crystal	symmetry	functional	result
In<sub>2</sub>AsSb	P3m1, No. 156	PET-OMat-S+D3(BJ) (machine-learned potential)	single-crystal elastic constant C44 15.15 GPa; Poisson's ratio ν<sub>H</sub> in the Hill approximation 0.325; empirically estimated Vickers hardness 2.709 GPa; longitudinal sound velocity v<sub>l</sub> (polycrystalline) 3.525 km s⁻¹; polycrystalline shear wave velocity 1.795 km s⁻¹; Debye characteristic temperature from elastic data 189.1 K
In<sub>2</sub>AlSb<sub>3</sub>	P-3m1, No. 164	PET-MAD-S 1.6 (machine-learned potential)	single-crystal elastic constant C44 35.64 GPa; Poisson's ratio ν<sub>H</sub> in the Hill approximation 0.304; longitudinal sound velocity v<sub>l</sub> (polycrystalline) 3.659 km s⁻¹; polycrystalline shear wave velocity 1.942 km s⁻¹; Debye characteristic temperature from elastic data 216.7 K